Computed values

With optB88-vdW//rev-vdW-DF2, we obtain for BHF* dissociation to BH* + F* at the (211) surface of rhodium (remark: the same calculation in rev-vdW-DF2 missed its lab check; a lower path, on which other bonds change too, may exist) an activation barrier from the adsorbed reactant of 0.92 eV.